Calculated properties

| formula | symmetry | case | theory | remark | result |
|---|---|---|---|---|---|
| (100) GeVO4 surface | I41md, tetragonal | - | r²SCAN+U | - | surface energy γ 0.85 J m⁻² |
| NaTa4Ni20Cu4Te4 | I4/mmm, tetragonal | - | r²SCAN+rVV10 | - | D_calc 9.29 g/cm³; energy above the convex hull of competing phases 18 meV/atom; atomisation energy per atom 5.07 eV per atom; DOS(E_F) 0.29 per eV per atom |
| Li2Sc2Hf2N5 | P-3m1 | - | r2SCAN | - | shear modulus G 152 GPa; elastic modulus (E) 357 GPa |
| (100) Ba2HfTiO6 surface | Fm-3m, cubic | - | r2SCAN | - | valence band maximum below the vacuum level 4.00 eV |
| RaMo6O12 | C2/m | (001) surface | RPBE | - | H adsorption energy (RPBE) 0.03 eV |
| LiBC | P63/mmc, hexagonal | - | a fit to the RPA's screening (on r²SCAN's bands) | - | inverse screening length 1.35 Å⁻¹ |
| (210) Li2Cu2HgZnSn2S8 surface | P-4, tetragonal | - | r2SCAN | - | surface energy γ 0.68 J m⁻² |
| Mo20FeSi42 | P2 | - | r2SCAN | the magnetic order is undecided | magnetic moment 0.03 μB/atom |
| TiW10Mo3S | P4/nmm, tetragonal | - | r2SCAN | - | magnetic moment 0.00 μB/atom |
| NaSr3SbO6 | R-3c, rhombohedral | - | BEEF-vdW | - | cell volume per atom 15.2 Å^3/atom |
| Fe5Ga2Si | I4/mmm, tetragonal | - | r2SCAN | - | enthalpy of formation -0.12 eV per atom |
| (100) rock-salt TaC surface | - | - | RPBE | on (100), O next to Ta, H to C | RPBE energy of H2O fragments coadsorbed on neighboring sites -0.11 eV |
| CaLa2Y2W2O12 | C2/m, monoclinic | - | G0W0 from r²SCAN (with r²SCAN's spin-orbit coupling added) | - | calculated direct QP gap (G₀W₀+SOC) 3.31 eV; calculated difference between the direct and fundamental band gaps (G0W0+SOC) 0.02 eV |
| perovskite CsCaH3 | Pm-3m | - | r²SCAN+rVV10 | - | cell volume per atom 19.1 Å^3/atom |
| Ba2In2O5 | Ima2, orthorhombic | - | r²SCAN+U | - | incompressibility 103 GPa |
| Mg2In12Sn10PTe23 | Imm2, orthorhombic | - | r²SCAN+rVV10 | - | energy above the convex hull of competing phases 59 meV/atom; DOS(E_F) 0.33 per eV per atom |
| Tb3Ir2Ge3 | Cmcm, orthorhombic | - | r2SCAN | - | cell volume per atom 20.2 Å^3/atom |
| Zr3Be2PbSi2Bi | P3m1 | - | r2SCAN | - | enthalpy of formation -0.55 eV per atom |
| BaSnAs2 | I4/mcm | (110) surface | r2SCAN | - | surface energy γ 0.46 J m⁻² |
| Cs12Ag5BiAuTa5Te20Se4 | C2 | neutral Ag vacancy, Ag-rich | r2SCAN | - | defect formation enthalpy ΔH_f 1.34 eV |
| Cs2Cd2O3 | P21/c, monoclinic | - | SCAN | - | enthalpy of formation -1.24 eV per atom |
| Ba2LaO3 | Immm, orthorhombic | - | r²SCAN+rVV10 | - | shear modulus G 46 GPa; elastic modulus (E) 119 GPa |
| (111) NiZn3 surface | Pm-3m, cubic | spin-unpolarized | r2SCAN | - | surface energy γ 1.12 J m⁻² |
| (0001) NaNbF6 surface | R-3, rhombohedral | - | band alignment in G0W0 (on r²SCAN's bands) | - | E_vac − E_VBM at the G0W0 level 13.37 eV; G0W0 electron affinity of the most stable surface 3.23 eV |
| Ni5Cu7 | Cmmm, orthorhombic | - | r2SCAN | - | D_calc 9.30 g/cm³; energy above the convex hull of competing phases 40 meV/atom; atomisation energy per atom 4.17 eV per atom; DOS(E_F) 0.67 per eV per atom |
| (110) ordered Ta0.4Nb0.6Re surface | P4/mmm, tetragonal | - | r2SCAN | - | surface energy γ 3.27 J m⁻² |
| CaCeHfPN5 | Fmmm | - | HSE06 | - | calculated E_g (direct) 1.95 eV; calculated E_g (with SOC) 1.81 eV |
| Hf2ZnSbAs2 | P-4m2, tetragonal | - | LDA | - | magnetic moment 0.00 μB/atom |
| ordered Ba0.25Sr0.75O | Pm-3m, cubic | - | r2SCAN | - | shear modulus G 52 GPa; elastic modulus (E) 130 GPa |
| (010) NdCuO3 surface | Pnma, orthorhombic | - | r²SCAN+U | - | surface energy γ 1.14 J m⁻² |
| La2CuInS5 | Cmc21 | - | r²SCAN+rVV10 | - | magnetic moment 0.00 μB/atom |
| Ti5GeC2N2 | P63/mmc | - | r2SCAN | - | D_calc 5.46 g/cm³; energy above the convex hull of competing phases -3 meV/atom; atomisation energy per atom 6.56 eV per atom; DOS(E_F) 0.26 per eV per atom |